Simulation summary

GdZn2 (P6/mmm)
functional: PBE
ρ: 7.65 g cm⁻³
energy relative to competing phases: 5 meV/atom
atomization energy per atom: 2.35 eV atom⁻¹
density of states at the Fermi level: 0.85 per eV per atom

CoCaOS (#186)
functional: r2SCAN
ρ: 3.67 g cm⁻³
energy relative to competing phases: -3 meV/atom
atomization energy per atom: 5.02 eV atom⁻¹

Mg2NaPCl2 (#164)
functional: G0W0 from r2SCAN
computed Eg,dir − Eg (G0W0, no excitonic effects): 0.22 eV

FeB2O4 (#82)
functional: PBEsol+U+V (U and V by linear response)
fundamental gap from Hubbard-corrected PBEsol (PBEsol+U+V): 4.98 eV

Rb2Sr2Te3 (I213)
functional: r2SCAN+rVV10
formation energy: -1.61 eV atom⁻¹

CmAu (#62)
functional: r2SCAN
ρ: 14.69 g cm⁻³
energy relative to competing phases: 14 meV/atom
atomization energy per atom: 4.41 eV atom⁻¹
density of states at the Fermi level: 0.67 per eV per atom

UCoB4 (uranium cobalt boride) (#55), spin polarisation off
functional: r2SCAN
ρ: 10.12 g cm⁻³
atomization energy per atom: 6.28 eV atom⁻¹
density of states at the Fermi level: 0.885 per eV per atom

cubic antiperovskite AgMn3N
functional: PBE
ρ: 7.67 g cm⁻³
energy relative to competing phases: 86 meV/atom
atomization energy per atom: 3.99 eV atom⁻¹
density of states at the Fermi level: 0.98 per eV per atom

NaTlF4 (sodium thallium fluoride) (#141)
functional: r2SCAN
average volume per atom: 12.9 Å^3/atom

HfZrP (hafnium zirconium phosphide) (#186)
functional: r2SCAN
ρ: 8.04 g cm⁻³
energy relative to competing phases: 299 meV/atom
atomization energy per atom: 6.00 eV atom⁻¹
density of states at the Fermi level: 0.93 per eV per atom

Ba3SiO (Pm-3m)
functional: r2SCAN+rVV10
K0: 45 GPa
rigidity modulus: 29 GPa
elastic modulus: 72 GPa

ScZrTi2N5 (scandium zirconium titanium nitride) (#8)
functional: PBEsol
average volume per atom: 11.4 Å^3/atom

KDy2NiO5 (potassium dysprosium nickel oxide) (#62), double counting: following, kelvin: 600
functional: PBEsol+DMFT at 600 K
remark: 4f levels left out
relative spectral weight of the magnetic ions at the poorer edge of that gap: 40 %

CuVF7 (copper vanadium fluoride) (#12)
functional: r2SCAN+U
formation energy: -2.45 eV atom⁻¹

MnZnSb (manganese zinc antimonide) (#11)
functional: r2SCAN
largest local moment: 3.66 μB
μ0M: 0.00 T
magnitude of the spin polarization at the Fermi level: 0.0 %
energy of the lowest non-ferromagnetic order relative to the ferromagnetic state: -20 meV per magnetic atom

KMgAs (potassium magnesium arsenide) (#129)
functional: PBE
magnetic moment per atom: 0.00 μB/atom

ScCrO4 (scandium chromium oxide) (#141)
functional: r2SCAN+U
average volume per atom: 11.6 Å^3/atom

CsLiPtSe3 (cesium lithium platinum selenide) (#194)
functional: HSE06
computed Eg: 1.03 eV

NaNiCo2O6 (sodium nickel cobalt oxide) (#12)
functional: r2SCAN+U
ρ: 4.26 g cm⁻³
energy relative to competing phases: 53 meV/atom

CsPbBiF6 (P3m1)
functional: PBE0
formation energy: -2.52 eV atom⁻¹

Ce3Ni13B2 (cerium nickel boride) (#191)
functional: r2SCAN
largest local moment: 0.32 μB
μ0M: 0.01 T
magnitude of the spin polarization at the Fermi level: 32 %

K2CuVSe4 (Fddd), no spin
functional: PBE
ρ: 3.68 g cm⁻³
atomization energy per atom: 3.55 eV atom⁻¹

Eu4H2O3 (#164)
functional: PBE
largest local moment: 6.59 μB
μ0M: 2.35 T
magnitude of the spin polarization at the Fermi level: 85 %
energy of the lowest non-ferromagnetic order relative to the ferromagnetic state: 7 meV per magnetic atom

Na5Zr2F13 (C2/m)
functional: r2SCAN
K0: 51 GPa